Computed values

the aqueous cleavage of the In-O bond of In(OH)2(H2O)-OGa(OH)2(H2O) (a cluster model of an oxide of In, Ga, Zn or Sn, such as IGZO or ITO) by F⁻ (extra explicit waters: 3, etchant: 1 M, path: new group binds to the metal first) was studied in r2SCAN-D4/SMD//B3LYP-D4 (remark: this method missed its lab check; the metal has fewer neighbors than in many solids, so may react far more easily than its film; the metal may hold too few waters; ωB97M-V's barriers on metals are below measured ones; forms with a further bridge, which can be much lower, were left out), where its ΔG‡ at 25 °C (maximum rise in G from the reactants or any prior minimum) equals 28.1 kJ/mol and its log10 of the Eyring rate constant per bond (s⁻¹) at 25 °C and 1 M etchant equals 7.9.
Within a collision-limit estimate on ωB97M-V//PBE0-D3(BJ), the gas-phase reaction Pd(triaz)2 → Pd(triaz) + triaz (triaz: 1,3-diisopropyltriazenido) (remark: not checked against measurements) is found to have an upper bound on log10(k∞/s⁻¹) at 200 °C of -12.1, an upper bound on log10(k∞/s⁻¹) at 300 °C of -6.0 and an upper bound on log10(k∞/s⁻¹) at 400 °C of -1.8.
The reaction N-H* + Hf(MeCp)2Me(OMe) → N-Hf(MeCp)2(OMe)* + CH4 (Hf(MeCp)2Me(OMe) = methoxo(methyl)bis(methylcyclopentadienyl)hafnium) at a full inhibitor layer of butanal (bound by butanal → C4H8O*; 0.9 per nm²) on amorphous Si3N4 with 4.3×10¹⁴ cm⁻² NH2 and 4.3×10¹⁴ cm⁻² NH (surface cell area 1.16 nm², p = 10 Pa) was studied in transition-state theory on ωB97M-V//r2SCAN+rVV10 (remark: not checked against measurements; its edge-sharing tetrahedra may be unusually reactive; one patch of a glass that a learned potential made; the slab has a lower form; with estimated vibrations), where its Arrhenius activation energy for reaction from the adsorbed state (250 °C) equals 1.08 eV, its log10(k/s⁻¹) from the adsorbed state at 250 °C equals 0.5, its common logarithm of the rate coefficient for the reverse process (per second) at 250 °C equals -5.7 and its lg of the reactive collision probability at the surface at 250 °C equals -7.3.
EtI adsorbed on TiN(111), with a full layer of O in the places of the next N, and H on one O in three (associative (non-dissociative) adsorption at 1.08 nm⁻²) was studied in r2SCAN+rVV10 (remark: not checked against measurements; an idealized termination), where its adsorption energy (negative if bound) equals -0.56 eV.
Within HISS + transition-state theory with r2SCAN prefactors, O vacancy in amorphous In–Ga–Zn–O with a cation ratio In:Ga:Zn of 2:3:1 (S6 (174-atom structural model)) (remark: a learned potential made the glass; not checked against measurements; the highest saddle's energy is only estimated; a lower path may be missing) is found to have a log10 of the defect diffusion coefficient in cm²/s at 100 °C, with the Fermi level at the CBM and trapping at charge 0 of -29.6, a log10 of the defect diffusion coefficient in cm²/s at 200 °C, with the Fermi level at the CBM and trapping at charge 0 of -23.4, a log10 of the defect diffusion coefficient in cm²/s at 300 °C, with the Fermi level at the CBM and trapping at charge 0 of -19.3 and a log10 of the defect diffusion coefficient in cm²/s at 400 °C, with the Fermi level at the CBM and trapping at charge 0 of -16.5.
A Ga atom (neighbours O at 1.83, 1.88, 2.03 and 2.20 Å; nearest metal Ga at 2.74 Å; 1.86 Å from the defect) at an O vacancy (charge +1; the missing O was bonded to 3 Ga; nearest metals Ga at 1.6 Å, Ga at 1.9 Å, Ga at 2.1 Å, Zn at 3.2 Å and Ga at 3.2 Å) in amorphous Ga-Zn mixed oxide with a molar Ga-to-Zn ratio of 2:1 was studied in HSE06 on r2SCAN geometries (remark: not checked against measurements; a learned potential made the glass; this method's Ga and In couplings were 30 to 70% too small in two measured radicals; the isotropic part lacks core polarization; this form is never the stable one in HSE06), where its Ga-69 isotropic HFCC equals 1445 MHz, its ⁶⁹Ga principal hyperfine coupling (smallest in magnitude) equals 1398 MHz, its ⁶⁹Ga hyperfine tensor eigenvalue of second-largest magnitude equals 1402 MHz and its largest-magnitude principal value of the ⁶⁹Ga hyperfine tensor equals 1535 MHz.
O vacancy in amorphous In–Ga–Zn–O with a cation ratio In:Ga:Zn of 3:1:1 (S7 (168-atom structural model)) was studied in r2SCAN + transition-state theory (remark: a learned potential made the glass; not checked against measurements; corrected for the glass's own relaxation), where its log10 of the defect diffusion coefficient in cm²/s at 300 °C, with the Fermi level at the CBM and trapping at charge 0 equals -8.9.
a neutral Cl atom interacting with a neutral Ge atom in vacuum (most stable electronic state found within the spin-unrestricted approach) was studied in scalar-relativistic r2SCAN, where its N↑ − N↓ at 1.1 Å separation equals 1, its N↑ − N↓ at 1.2 Å separation equals 1, its N↑ − N↓ at 1.3 Å separation equals 1, its N↑ − N↓ at 1.4 Å separation equals 1, its N↑ − N↓ at 1.5 Å separation equals 1 and its N↑ − N↓ at 1.6 Å separation equals 1.
O_i-N_i in silicon (charge -1, Cs symmetry, local vibrational mode: the highest of 5, an asymmetric Si-O-Si stretch) was studied in HSE06 at r2SCAN's lattice, where its harmonic vibrational frequency (64-site supercell, single k-point) equals 1027 cm⁻¹.
Within ωB97M-V//ωB97X-D3(BJ), gaseous Rh(hfac)(C2H4)2 (name: bis(ethylene)(hexafluoroacetylacetonato)rhodium) is found to have a Rh 4d contribution to the orbital from which the electron is removed in vertical ionisation of 87 %, a Rh 5s contribution to the orbital from which the electron is removed in vertical ionisation of 4 % and an RMS radius of the vertically ionized orbital of 1.2 Å.
An ordered monolayer of the carboxylic acid C13H10O2 (R-COOH → RCOO* + H*, R = biphenyl-4-yl, H* on a surface anion) on bare (101)-oriented anatase TiO2 substrate was studied in BEEF-vdW on rev-vdW-DF2 geometries (remark: not checked against measurements; a small difference, which magnifies errors; at one density or more, protons moved, so the layer isn't quite the equation's product), where its reaction energy ΔE_r per molecule inserted into the monolayer (from 2.58 to 3.45 molecules/nm², negative if downhill) equals -1.9 eV and its reaction energy ΔE_r per molecule inserted into the monolayer (from 3.45 to 5.17 molecules/nm², negative if downhill) equals 1.0 eV.
F on O's site in amorphous InGaZnO4 (cooled at 270 K/ps) (at an O site originally bonded to Ga at 1.87 Å, Zn at 2.03 Å, Zn at 2.05 Å, In at 2.26 Å) was studied in HISS (remark: a learned potential made the glass; not checked against measurements; one site in one model; includes a lasting rearrangement of the glass), where its reaction energy ΔE for V_O (charge 0) + ½F2 → filled site (charge +1) with E_F at the conduction band minimum (negative if favourable) equals -4.20 eV and its reaction energy ΔE for V_O (charge +2) + ½F2 → filled site (charge +1) with E_F at the conduction band minimum (negative if favourable) equals -4.46 eV.
The mean line of the regular O atoms inside the amorphous Al2O3 in a stack of Al2O3 on In-terminated InP(001) was studied in HSE06 ΔSCF (remark: one small model of the interface), where its E_B(O 1s) vs. InP VBM, calibrated on one measured line equals 529.88 eV.
Within PBEsol on HSE06 geometries, V_O-V_O in hafnium silicate [I41/amd, #141] (charge -3, spin 1/2, about C1 symmetry, nucleus: O with 1 Si at 1.71 Å and 2 Hf at 2.08 to 2.17 Å, 3.76 Å from the atom with the most spin) is found to have an isotropic ¹⁷O hyperfine constant A_iso of -23.5 MHz, an A_dip(¹⁷O) (A∥ = A_iso + 2A_dip) of -2.58 MHz and a N↑ − N↓ in the atom's Voronoi cell of 0.021 electrons.
Within r2SCAN-D4/SMD//B3LYP-D4, the oxidative reaction of the HO2⁻ ion with the Ge–Ge linkage of GeH(GeH3)2–GeH3 (a molecular model of germanium) in aqueous medium (etchant conc. 1 M, single-step oxidation, 3 added explicit H₂O) (remark: this method missed its lab check) is found to have a free energy of the pre-reaction complex with respect to the isolated reactants at 25 °C of 16.3 kJ/mol, a Gibbs energy of the transition state relative to the separated reactants (2 Ge-O bonds form, Ge-Ge breaks and O-O breaks, 25 °C) of 81.2 kJ/mol and a Gibbs free energy change from the separated reactants to the product complex at 25 °C of -314.8 kJ/mol.
Within HISS, the fluorine-on-oxygen substitutional defect in amorphous indium-gallium-zinc oxide (In:Ga:Zn molar ratio of 2:1:1) (O site, d(O–Zn) = 1.91, 1.95 Å and d(O–In) = 2.13, 2.14 Å in the pristine structure) (remark: a learned potential made the glass; not checked against measurements; one site in one model; may include the glass's own relaxation; includes a lasting rearrangement of the glass) is found to have a (+/-) level's depth below the conduction band minimum of -0.26 eV.
Ge-doped t-Hf0.5Zr0.5O2 (P42/nmc) with 3.12% cation substitution and 3.12% of O sites vacant, the vacancies left uncompensated (stress-free, Zr16Hf15GeO62 SQS supercell, one configuration) was studied in r2SCAN+rVV10, where its cell volume per cation equals 33.27 Å3.
Within rev-vdW-DF2 on r2SCAN+rVV10 geometries, one HF molecule in amorphous SiO2 of low density (at one cell's lowest site, centred 2.7 Å from the nearest atom of the undisturbed glass, closest contact H to O 1.76 Å) (remark: not checked against measurements; the glass is a bond-switching model) is found to have an E_sol (vs. free gas, < 0 if bound) of -0.42 eV.
CHCHC(ads) → C2H2(ads) + C(ads) on Pt(111) was studied in harmonic transition-state theory on rev-vdW-DF2 (remark: this method missed its lab check on barriers), where its log10(k_f/s⁻¹) at 200 °C equals -0.1, its log10(k_f/s⁻¹) at 300 °C equals 2.3, its log10(k_f/s⁻¹) at 400 °C equals 3.9 and its log10 of the reverse rate constant in s⁻¹ at 300 °C, per site at unit coverages equals 1.0.
Within B3LYP-D4/C-PCM, the wet-etch step in which H2SO4 in water breaks the Si-O bond of the SiO2 cluster model Si(OSiH3)2(OH)-OSiH3 (3 additional explicit water molecules, 1 M preassociated etchant, associative pathway) (remark: this method missed its lab check) is found to have a ΔG at 25 °C from the lower to the upper of the two points defining the ωB97M-V barrier of 67.0 kJ/mol.
Mo(NO) adsorbed on Mo(111) was studied in optB88-vdW//rev-vdW-DF2 (remark: the same calculation in rev-vdW-DF2 missed its lab check; some starts fell apart, so it may be short-lived), where its formation energy (reference phases: Mo(s), NH3(g), H2O(g), H2(g)) equals 1.00 eV.
Within r2SCAN+rVV10, nitrogen-deficient layered hexagonal Al0.75Sc0.25N (no buckling allowed) with Mg at a cation fraction of 6.25% compensated by vacancies at 2.08% of the nitrogen positions (stress-free, Al33Sc12Mg3N47 SQS supercell, one configuration) (remark: the same calculation in HSE06 missed its lab check) is found to have a calculated energy gap (counting any defect levels) of 0.88 eV.
Ca and Ti co-doped wurtzite AlN (8.33% and 8.33% of cation sites, respectively) (zero stress, one Al40Ca4Ti4N48 special quasirandom structure (SQS), single-domain) was studied in HSE06 (remark: not checked against measurements), where its 33 component of the piezoelectric stress tensor e equals 1.68 C m⁻², its 31 component of the piezoelectric stress tensor e equals -0.53 C m⁻², its 15 component of the piezoelectric stress tensor e equals -0.31 C m⁻² and its e31,f equals -1.20 C m⁻².
Within harmonic transition-state theory on RPBE//rev-vdW-DF2, splitting of Al(CH3)Br2* into AlBr2* + CH3* on the mixed aluminum/scandium-terminated Al3Sc(111) surface is found to have a log10(k_f/s⁻¹) at 200 °C of 2.3, a log10(k_f/s⁻¹) at 300 °C of 4.0, a log10(k_f/s⁻¹) at 400 °C of 5.1, a log10 of the reverse rate constant in s⁻¹ at 300 °C, per site at unit coverages of 7.3 and a log10 of the reaction probability per incident gas molecule at 300 °C of -5.2.